Calculated properties

r2SCAN-D4//ωB97X-D3(BJ) run on the gas-phase dissociative ionization e⁻ + ZnEt2(SMe2) → ZnEt(SMe2) + C2H5⁺ + 2 e⁻ (remark: not checked against measurements) finished: thermochemical onset at 0 K = 10.88 eV
B2GP-PLYP-D3(BJ)//ωB97X-D3(BJ) run on the gas-phase dissociative electron attachment e⁻ + SiMe2(OiPr) → SiMe2 + OiPr⁻ (remark: not checked against measurements) finished: thermochemical onset at 0 K = 2.14 eV
B2GP-PLYP-D3(BJ)//ωB97X-D3(BJ) run on dissociative electron attachment to gas-phase PBr2 yielding Br⁻ and PBr (remark: not checked against measurements) finished: thermochemical onset at 0 K = -0.61 eV
B2GP-PLYP-D3(BJ)//ωB97X-D3(BJ) run on dissociative electron attachment to gas-phase PdH2 yielding H⁻ and PdH (remark: not checked against measurements; a species has a lower, rearranged form) finished: thermochemical onset at 0 K = 0.55 eV
CCSD(T)//ωB97X-D3(BJ) run on electron-induced heterolytic cleavage SiHF2Br → SiF2Br⁺ + H⁻ in the gas phase (remark: not checked against measurements) finished: thermochemical onset at 0 K = 11.73 eV
r2SCAN-D4//ωB97X-D3(BJ) run on gas-phase dissociative electron attachment e⁻ + InHMeCl → InHCl + CH3⁻ (remark: not checked against measurements) finished: thermochemical onset at 0 K = 2.54 eV
r2SCAN-D4//ωB97X-D3(BJ) run on gas-phase dissociative ionization e⁻ + HfCpCl → HfCp⁺ + Cl + 2 e⁻ (remark: not checked against measurements; a ground state's spin is unsure) finished: thermochemical onset at 0 K = 11.48 eV
B2GP-PLYP-D3(BJ)//ωB97X-D3(BJ) run on the gas-phase ion-pair formation e⁻ + Rh(acac)(C2H4) → Rh(C2H4)⁺ + acac⁻ + e⁻, acac: acetylacetonato (remark: not checked against measurements) finished: thermochemical onset at 0 K = 7.93 eV
B2GP-PLYP-D3(BJ)//ωB97X-D3(BJ) run on dissociative electron attachment to gas-phase GaOF yielding GaO⁻ + F (remark: not checked against measurements) finished: thermochemical onset at 0 K = 2.13 eV
r2SCAN-D4//ωB97X-D3(BJ) run on gas-phase ion-pair formation e⁻ + MeNH2 → NHMe⁺ (rearranged) + H⁻ + e⁻, parent molecule: methylamine (remark: not checked against measurements) finished: thermochemical onset at 0 K = 9.48 eV
ωB97M-V//ωB97X-D3(BJ) run on the gas-phase ion-pair formation e⁻ + Ru(allyl)I(CO)3 → Ru(allyl)I(CO)2⁻ + CO⁺ + e⁻ (remark: not checked against measurements) finished: thermochemical onset at 0 K = 13.49 eV
PBE0-D3(BJ)//ωB97X-D3(BJ) run on gas-phase dissociative ionization e⁻ + SiH2(OMe) → SiH2⁺ + OCH3 + 2 e⁻ (remark: not checked against measurements) finished: thermochemical onset at 0 K = 12.65 eV
CCSD(T)//ωB97X-D3(BJ) run on gas-phase ion-pair formation e⁻ + Se(NH2)(OiPr) → Se(NH2)⁻ + OiPr⁺ (rearranged) + e⁻ (remark: not checked against measurements) finished: thermochemical onset at 0 K = 6.66 eV
PBE0-D3(BJ)//ωB97X-D3(BJ) run on e + Re(NH2) → Re+ + NH2- + e (ion-pair production, gas phase) (remark: not checked against measurements) finished: thermochemical onset at 0 K = 9.71 eV
ωB97M-V//ωB97X-D3(BJ) run on the gas-phase dissociative electron attachment e⁻ + InCl2(OH2) → InCl2⁻ + H2O (remark: not checked against measurements) finished: thermochemical onset at 0 K = -2.67 eV
CCSD(T)//ωB97X-D3(BJ) run on gas-phase EI fragmentation ClF4 + e⁻ → [ClF3]⁺ + F + 2e⁻ (remark: not checked against measurements) finished: thermochemical onset at 0 K = 12.93 eV
PBE0-D3(BJ)//ωB97X-D3(BJ) run on gas-phase dissociative ionization e⁻ + SiMe3Br → SiMe2Br⁺ + CH3 + 2 e⁻ (remark: not checked against measurements) finished: thermochemical onset at 0 K = 10.50 eV
CCSD(T)//ωB97X-D3(BJ) run on dissociative electron attachment to gas-phase InCl3(AsH3) yielding InCl2(AsH3)⁻ + Cl (remark: not checked against measurements) finished: thermochemical onset at 0 K = 0.73 eV
PBE0-D3(BJ)//ωB97X-D3(BJ) run on gas-phase EI fragmentation IrF2 + e⁻ → [IrF]⁺ + F + 2e⁻ (remark: not checked against measurements) finished: thermochemical onset at 0 K = 14.21 eV
B2GP-PLYP-D3(BJ)//ωB97X-D3(BJ) run on the gas-phase dissociative ionization e⁻ + SMe → H2CS + H⁺ + 2 e⁻, parent molecule: methanethiyl radical (remark: not checked against measurements) finished: thermochemical onset at 0 K = 15.78 eV
r2SCAN-D4//ωB97X-D3(BJ) run on reaction Ni(CO)4(g) + e⁻ → Ni(CO)3⁻(g) + CO⁺(g) + e⁻ (remark: not checked against measurements) finished: thermochemical onset at 0 K = 13.75 eV
r2SCAN-D4//ωB97X-D3(BJ) run on the gas-phase dissociative ionization e⁻ + SiH(OSiH3) → SiH + SiH3O⁺ (rearranged) + 2 e⁻ (remark: not checked against measurements) finished: thermochemical onset at 0 K = 11.43 eV
ωB97M-V//ωB97X-D3(BJ) run on the gas-phase dissociative electron attachment e⁻ + Zn(allyl)Cl → ZnCl + allyl⁻ (remark: not checked against measurements) finished: thermochemical onset at 0 K = 2.00 eV
r2SCAN-D4//ωB97X-D3(BJ) run on gas-phase dissociative electron attachment e⁻ + InMe(dmp) → InMe + dmp⁻, dmp: 3-dimethylaminopropyl (remark: not checked against measurements) finished: thermochemical onset at 0 K = 1.62 eV
r2SCAN-D4//ωB97X-D3(BJ) run on gas-phase dissociative electron attachment e⁻ + SiF(NHMe) → SiF⁻ + NHMe (remark: not checked against measurements) finished: thermochemical onset at 0 K = 3.18 eV
B2GP-PLYP-D3(BJ)//ωB97X-D3(BJ) run on the gas-phase dissociative ionization e⁻ + MoCl(OH) → MoCl + OH⁺ + 2 e⁻ (remark: not checked against measurements) finished: thermochemical onset at 0 K = 17.02 eV
r2SCAN-D4//ωB97X-D3(BJ) run on electron-induced dipolar dissociation of gaseous SiCl(OH)2 into SiCl(OH)⁺ and OH⁻ (remark: not checked against measurements) finished: thermochemical onset at 0 K = 11.15 eV
B2GP-PLYP-D3(BJ)//ωB97X-D3(BJ) run on gas-phase ion-pair formation e⁻ + SnMeI → SnI⁺ + CH3⁻ + e⁻ (remark: not checked against measurements) finished: thermochemical onset at 0 K = 9.24 eV
r2SCAN-D4//ωB97X-D3(BJ) run on dissociative electron attachment to gas-phase SnCl2(C2H4) yielding Cl⁻ and SnCl(C2H4) (remark: not checked against measurements) finished: thermochemical onset at 0 K = 0.06 eV
r2SCAN-D4//ωB97X-D3(BJ) run on the gas-phase dissociative electron attachment e⁻ + Mg(OH)(OiPr) → Mg(OiPr)⁻ + OH (remark: not checked against measurements) finished: thermochemical onset at 0 K = 3.30 eV
r2SCAN-D4//ωB97X-D3(BJ) run on gas-phase dissociative ionization e⁻ + Si(iPr)F2 → Si(iPr)F + F⁺ + 2 e⁻ (remark: not checked against measurements) finished: thermochemical onset at 0 K = 23.03 eV
r2SCAN-D4//ωB97X-D3(BJ) run on the gas-phase dissociative electron attachment e⁻ + TiCl3(NEt2) → TiCl2(NEt2)⁻ + Cl (remark: not checked against measurements) finished: thermochemical onset at 0 K = 3.34 eV